Task: estimate the r2SCAN+U result for Ba2MnNbO6 (space group I4/mmm).
Answer: energy offset ΔE to the next same-spin valence band 1.05 eV